Calculated properties

transition state of the gas-phase ligand exchange Mo(CH2CHCH2)Cp(CO)2 + Zn(C2H5)2 → Mo(C2H5)Cp(CO)2 + Zn(CH2CHCH2)(C2H5), spin multiplicity 1, reaction step 2/2 by ωB97X-D3(BJ) → unsigned imaginary frequency νi 119 1/cm, Hirshfeld charge of the first reactant fragment 0.02 e
Si–N bond-breaking reaction between HF and Si(NH2)(OH)2-NHSiH3 (silicon nitride in the cluster approximation) under aqueous conditions, with 3 extra explicit water molecules and 1 M etchant, via an associative route by ωB97M-V/SMD//B3LYP-D4 (remark: this method missed its lab check) → Gibbs energy ΔG of the post-reactive complex relative to the reactants at infinite separation (25 °C) -76.7 kJ/mol
elementary step SiHN(CH3)2* → N(CH3)2* + SiH* over the Si termination of C49-TiSi2(021) indexed with a < c < b by RPBE//rev-vdW-DF2 → transition-state energy relative to the adsorbed reactant 0.14 eV
rutile TiO2/SiO2 (100) superlattice, 1 and 1 cation planes in turn, stress-free, space group Cmmm, the ideal rutile cell's axes by LDA (remark: the same calculation in r2SCAN+rVV10 missed its lab check; undoped rutile TiO2 comes out much too soft) → soft-mode frequency (E ∥ a) 268 1/cm, soft-mode wavenumber along b 268 1/cm, wavenumber of the soft transverse optical phonon polarised along c 104 1/cm, soft-mode fraction of the ionic dielectric constant along a 0.55, ratio of the soft-mode dielectric strength to the ionic permittivity along b 0.55, soft-mode share of the c-axis lattice permittivity 0.94
Ge in No. 227, relaxed [100] tensile loading at a fixed hydrostatic pressure of −2 GPa, stress and strain measured from equilibrium at that pressure by RPBE → true axial stress σt under 1% tensile strain 0.77 GPa, true axial stress σt under 2.5% tensile strain 1.89 GPa, true axial stress σt under 5% tensile strain 3.71 GPa, true axial stress σt under 7.5% tensile strain 5.43 GPa, true axial stress σt under 10% tensile strain 6.92 GPa, true axial stress σt under 12.5% tensile strain 8.16 GPa
wurtzite ZnO, Se on the O site, +1 charge state, S = 1/2, symmetry close to C1 by HSE06 → total net spin on oxygen atoms 0.36 electrons, total net spin on selenium atoms 0.53 electrons, total net spin on zinc atoms 0.11 electrons
substitutional N at the O site in a-InGaZnO with In:Ga:Zn = 1:1:4, on O site, pre-defect bond distances to Ga/Zn/Zn = 1.82/1.89/1.92 Å by DD-PBE0 (remark: a learned potential made the glass; not checked against measurements, and a related check on crystals missed; one site in one model) → ΔE_rxn of O vacancy filling (½N2 reference, charge 0 → -1, EF = EC, negative when favored) 0.34 eV, ΔE_rxn of O vacancy filling (½N2 reference, charge +2 → -1, EF = EC, negative when favored) -1.11 eV
a-InGaZnO4 (cooling rate 270 K/ps), O atom (bonded to 2 In, 1 Ga and 1 Zn; 3.25 Å from the defect) at an O vacancy (charge 0; the missing O was bonded to 1 In, 2 Ga and 1 Zn; nearest metals In at 1.2 Å, Ga at 1.7 Å, Ga at 2.3 Å, Zn at 2.6 Å and In at 3.6 Å) by LAK on r2SCAN geometries (remark: such values missed their lab check; a learned potential made the glass) → NQCC C_Q for ¹⁷O 2.02 MHz